According to HSE12, a sheet of Mg3H4Si2O9 (#157) (1L) (remark: doubtful) has a CBM depth below vacuum of 0.6 eV. According to HSE, a (100)-oriented surface of Sr3AsSb (#59) (9.5 Å thick) has a theoretical Eg (direct) of 0.835 eV. According to r²SCAN, a neutral Li antisite on the Mn site in MnLiO2 (#70) (supercell size: 32 atoms) has a total magnetic moment per cell of 4 Bohr magnetons and a maximum atom-resolved spin moment of 3.371 Bohr magnetons. At the GGA-PBEsol level, a neutral Nb-on-Al antisite in AlNbO4 (C2/c) (24-atom cell, from the pure elements) (remark: doubtful) shows an energy of formation of 2.6 eV. According to r²SCAN, Ga replacing Si in W2Si (#70) (1-in-12 replacement) has a unit-cell parameter a of 4.865 angstrom, a cell parameter along the b axis of 8.468 angstrom, a lattice parameter c of 16.86 angstrom, a mean dopant–neighbour distance over the 10 closest atoms of 2.556 angstrom and a relative change in mean atomic volume of 0.475 %. At the HSE level, a (11-20)-oriented surface of CoTiSi4 (#166) (3.6 Å thick) (remark: doubtful: it includes the strain energy of another functional's geometry) shows a surface formation energy of 1.7 J/m². According to MACE-MPA-0 (machine-learned potential), PtCo5RhIrRu2 (#8) has an aggregate shear-wave velocity VS of 3.220 km/s and a Debye temperature from elastic constants of 454.1 K. At the HSE level, I replacing S in CuAg2SbS4 (#121) (1-in-16 replacement) (remark: doubtful: it includes the strain energy of another functional's geometry) shows a substitution energy of 0.7 eV. At the r²SCAN level, Sn2Ni (#225) (remark: doubtful) shows an average DOS within approximately ±0.4 eV of the Fermi level of 0.334 states/eV per atom. At the GGA-PBEsol level, HfSr6O8 (#225) (remark: doubtful) shows a hole conductivity effective mass (directional harmonic mean) of 1.271 m₀. At the r2SCAN+D3(BJ)+SOC level, a (11-20)-oriented surface of TiBaF6 (#166) (14.8 Å thick) (remark: doubtful: it includes the strain energy of another functional's geometry) shows a surface formation energy of 0.4 J/m². At the GGA-PBEsol level, RuNb2Si2 (#127) shows a bulk modulus of 219 GPa. At the MACE-MPA-0 (machine-learned potential) level, a (10-10)-oriented surface of Mn3Zr3Ge2Si (#189) (5.7 Å thick) shows a surface formation energy of 1.9 J/m². According to PET-OMat-S (machine-learned potential), a neutral Fe vacancy (site 1 of 4) in ScFe8Al3 (P3m1) (36-atom cell, from the pure elements) has an energy of formation of 1.7 eV. At the GGA-PBEsol level, a neutral Zr antisite on the Ni site (site 1 of 2) in SnZrNi2O6 (#146) (supercell size: 40 atoms) (remark: not the ground state) shows a total magnetic moment per cell of 12 Bohr magnetons and a maximum atom-resolved spin moment of 1.426 Bohr magnetons. At the r²SCAN level, Ru replacing Fe in Al2Fe3Ge (#194) (1-in-18 replacement) shows a substitution energy of -0.3 eV.